With HSE, we obtain for a neutral In-on-Sb antisite (4-fold site) in Ca2Pd4InSb3 [P-4m2] (30-atom cell) a N(E) within ~0.4 eV of EF of 0.399 states/eV per atom. With BEEF-vdW, we obtain for Cr1 Mn3 Nb2 Ru6 [C2/m, monoclinic] a N(E) within ~0.4 eV of EF of 0.833 states/eV per atom, a spin polarization near the Fermi level of 55.94 % and a largest on-site spin moment of 3.221 μ_B. Calculations on a substitutional lutetium impurity at the yttrium site (Lu_Y) (next to 6 S) in S3 Se2 Y6 [C2/m, monoclinic] (1 of 18 replaced) with GGA-PBEsol yield a N(E) within ~0.4 eV of EF of 0.587 states/eV per atom. Calculations on CrPd3Au2 [C2/m] with GGA-PBEsol (remark: not the ground state) yield a N(E) within ~0.4 eV of EF of 0.818 states/eV per atom, a spin polarization near the Fermi level of 50.24 % and a largest on-site spin moment of 2.829 μ_B. With HSE, we obtain for a substitutional cadmium impurity at the gallium site (Cd_Ga) (14-fold site) in Ga4 Pt1 Ru3 [R-3m, rhombohedral] (1 of 16 replaced) a N(E) within ~0.4 eV of EF of 0.228 states/eV per atom. Calculations on Mo3 Ta5 [C2/m, monoclinic] with HSE yield a N(E) within ~0.4 eV of EF of 0.638 states/eV per atom. With GGA-PBEsol, we obtain for a substitutional yttrium impurity at the calcium site (Y_Ca) in Ba1 Ca1 Mn2 O5 [P4/mmm, tetragonal] (1 of 4 replaced) (remark: not the ground state) a N(E) within ~0.4 eV of EF of 0.297 states/eV per atom, a spin polarization near the Fermi level of 14.79 %, a cell spin magnetic moment of 30.83 μ_B and a largest on-site spin moment of 3.187 μ_B. With SG4, we obtain for a substitutional strontium impurity at the lanthanum site (Sr_La) (site 1 of 2) in In12 La3 Mg1 [P4/mmm, tetragonal] (1 of 6 replaced) a N(E) within ~0.4 eV of EF of 0.463 states/eV per atom. With HSE, we obtain for a substitutional copper impurity at the iridium site (Cu_Ir) in Ba6 Ir1 Pt2 [R-3, rhombohedral] (1 of 4 replaced) a N(E) within ~0.4 eV of EF of 0.565 states/eV per atom. With r²SCAN+SOC, we obtain for B substituting for C (site 1 of 3) in Zr6C5 [C2/m] (1 in 15) a N(E) within ~0.4 eV of EF of 0.256 states/eV per atom. Calculations on Be3 Cu1 Se2 Te2 [C2, monoclinic] with GGA-PBEsol yield a N(E) within ~0.4 eV of EF of 0.448 states/eV per atom and a ΔE_mix vs. I-42d Be2SeTe and I-42d Cu2SeTe of 42.00 meV atom⁻¹. Calculations on trigonal barium disilicide [P-3m1, trigonal] with DFT-LDA yield a N(E) within ~0.4 eV of EF of 0.325 states/eV per atom. Calculations on alpha-Sr2VO4 [I4/mmm, tetragonal] with GGA-PBEsol yield a N(E) within ~0.4 eV of EF of 0.294 states/eV per atom, a spin polarization near the Fermi level of 70.37 % and a largest on-site spin moment of 0.644 μ_B. With r²SCAN, we obtain for Sb substituting for Si (next to 6 Ni, 1 Ru and 6 Si) in RuNi3Si4 [R3] (1 in 16) a N(E) within ~0.4 eV of EF of 0.295 states/eV per atom. Calculations on Bi3 Sb1 Sn3 [P-1, triclinic] with BEEF-vdW yield a N(E) within ~0.4 eV of EF of 0.538 states/eV per atom. With TM, we obtain for neutral antisite zinc on the nickel sublattice (Zn_Ni) (site 1 of 2) in Ni6 Ta1 Zn1 [P-6m2, hexagonal] (supercell size: 24 atoms) (remark: doubtful: the average over energy may be far from the value at the Fermi level itself, and can even change the other way) a N(E) within ~0.4 eV of EF of 0.605 states/eV per atom. Calculations on Cu1 Pd1 Ti4 [P2/m, monoclinic] with GGA-PBEsol (remark: doubtful: it relaxed to a cell whose proportions differ from the given one's by over 8%) yield a N(E) within ~0.4 eV of EF of 0.739 states/eV per atom. With GGA-PBEsol, we obtain for a substitutional arsenic impurity at the phosphorus site (As_P) in Ni1 P2 Y1 [I-4m2, tetragonal] (1 of 18 replaced) a N(E) within ~0.4 eV of EF of 0.330 states/eV per atom. With rev-vdW-DF2, we obtain for N substituting for C (next to 6 Ta) in TaNbC2 [R-3m] (6.25% N) a N(E) within ~0.4 eV of EF of 0.332 states/eV per atom. With HSE, we obtain for Pd substituting for Bi in La2BiO2 [I4/mmm] (1 in 5) a N(E) within ~0.4 eV of EF of 0.114 states/eV per atom. Calculations on the neutral palladium vacancy (V_Pd) (site 2 of 4) in Pd9 Ti1 Y2 [P4/mmm, tetragonal] (supercell size: 24 atoms) with GGA-PBEsol yield a N(E) within ~0.4 eV of EF of 0.469 states/eV per atom. Calculations on La2Cr2CSi2 [I4/mmm] with r²SCAN yield a N(E) within ~0.4 eV of EF of 0.735 states/eV per atom. With r²SCAN, we obtain for Pt substituting for Ag (14-fold site) in LaAg8Cu4 [C2/m] (1 in 16) a N(E) within ~0.4 eV of EF of 0.329 states/eV per atom. With BEEF-vdW, we obtain for a substitutional manganese impurity at the copper site (Mn_Cu) in Cu1 Sb1 Se1 [P2_13, cubic] (dopant: Mn, 12.5%) a N(E) within ~0.4 eV of EF of 0.435 states/eV per atom, a spin polarization near the Fermi level of -18.92 %, a cell spin magnetic moment of 1.732 μ_B and a largest on-site spin moment of 2.294 μ_B. Calculations on Co2 La3 Sn7 [P2/m, monoclinic] with DFT-LDA yield a N(E) within ~0.4 eV of EF of 0.638 states/eV per atom. With HSE, we obtain for Ga5 In1 Sr5 [P-6m2, hexagonal] a N(E) within ~0.4 eV of EF of 0.460 states/eV per atom. With r²SCAN, we obtain for neutral antisite platinum on the rhodium sublattice (Pt_Rh) in Ca3 Ge4 Pt2 Rh2 [Immm, orthorhombic] (supercell size: 33 atoms) a N(E) within ~0.4 eV of EF of 0.380 states/eV per atom. Calculations on a substitutional yttrium impurity at the strontium site (Y_Sr) in In4 Pd1 Sr1 [P2_1/m, monoclinic] (1 of 4 replaced) with HSE yield a N(E) within ~0.4 eV of EF of 0.314 states/eV per atom. Calculations on a neutral Ag-on-Hf antisite in HfPd2Ag [P4/mmm] (32-atom cell) with vdW-DF3-opt2 yield a N(E) within ~0.4 eV of EF of 0.344 states/eV per atom. Calculations on Mo substituting for Ta in Ti3TaRu2 [P4/mmm] (1 in 4) with r²SCAN+SOC yield a N(E) within ~0.4 eV of EF of 0.625 states/eV per atom. With HSE, we obtain for a substitutional selenium impurity at the phosphorus site (Se_P) (8-fold site) in P4 Pd4 Zr3 [Immm, orthorhombic] (1 of 12 replaced) a N(E) within ~0.4 eV of EF of 0.292 states/eV per atom. With r²SCAN, we obtain for a substitutional tungsten impurity at the niobium site (W_Nb) in C4 Nb1 Ta2 V1 [R-3m, rhombohedral] (1 of 4 replaced) a N(E) within ~0.4 eV of EF of 0.370 states/eV per atom.